{"formula": "P42/nmc-phase Hf0.5Zr0.5O2 whose cation sites are 12.5% Sc and whose O sites are 3.12% vacant, the vacancies compensating the dopant", "case": "0% biaxial strain relative to the polar phase's (111) plane, lowest-energy orientation for this phase, one Hf14Zr14Sc4O62 SQS cell", "xc": "PBEsol", "remark": "not checked against measurements", "⟨ε∞⟩": 5.29}
{"formula": "amorphous InGaZnO4", "case": "O atom (bonded to 1 In, 2 Ga and 1 Zn; 2.95 Å from the defect) at interstitial H (charge +1; as a hydroxyl; nearest metals Ga at 2.4 Å, Zn at 2.4 Å, Zn at 2.5 Å, Zn at 2.8 Å and Ga at 2.9 Å)", "xc": "HSE06 on r²SCAN geometries", "remark": "such values missed their lab check; a learned potential made the glass", "¹⁷O quadrupolar coupling constant C_Q [MHz]": 2.55}
{"formula": "wurtzite ZnO", "case": "stress-free", "xc": "LDA", "a lattice parameter [angstrom]": 3.188, "cell length c [angstrom]": 5.153}
{"formula": "interstitially incorporated H close to where the Al2O3 film meets the 4H-SiC(0001) substrate", "case": "5.2 Å into the 4H-SiC from interface 1, the Si face, (0001), of 4H-SiC against Al2O3, bonded to 1 C + 1 Si at charge +1, bonded to 4 Si at charge -1", "xc": "HSE06", "remark": "one site in one model; a metastable level; this method missed its lab check", "+1/0 trap level above the valence band edge of 4H-SiC [eV]": 2.48, "energy of the 4H-SiC CBM above the +1/0 transition level [eV]": 0.66, "Et − Ev (+1/0), a-Al2O3 [eV]": 3.98, "trap depth below the conduction band of amorphous Al2O3, +1/0 transition [eV]": 1.45, "0/-1 trap level above the valence band edge of 4H-SiC [eV]": 1.11, "energy of the 4H-SiC CBM above the 0/-1 transition level [eV]": 2.02}
{"formula": "(11-25)[1-100] symmetric tilt grain boundary in hcp Re", "xc": "r2SCAN", "distance from the center of the largest interstitial hole to the nearest nucleus [angstrom]": 2.14}
{"formula": "(100) face of β-ZrF4", "case": "reaction Zr(hfac)* + F* + Hhfac(g) → Zr(hfac)2* + HF(g) at a top Zr atom (originally bonded to 6 F), 1.54 nm^2 surface supercell", "xc": "RPBE//r²SCAN+rVV10", "remark": "not checked against measurements; crowded by its periodic images", "reaction energy of ligand uptake [eV]": 1.53}
{"formula": "reaction ZrCl4* + H* → ZrCl3* + HCl* on Si-terminated ZrSi2(021) (axes c < a < b)", "xc": "optB88-vdW//rev-vdW-DF2", "remark": "this method puts whole depositions too far uphill", "energy of reaction with all species adsorbed separately [eV]": 1.36}
{"formula": "Ir(211): cyclo[C(CH2CH3)CH2CH2CH2CH2]* → cyclo[C(CH2CH3)CH2CH2CH2CH]* + H*", "xc": "harmonic transition-state theory on rev-vdW-DF2", "remark": "this method missed its lab check on barriers", "log10 of the forward rate coefficient in s⁻¹ at 200 °C": 13.0, "log10 of the forward rate coefficient in s⁻¹ at 300 °C": 13.1, "log10 of the forward rate coefficient in s⁻¹ at 400 °C": 13.1, "base-10 logarithm of the per-site reverse rate constant in s⁻¹ at 300 °C and unit coverages": 3.2}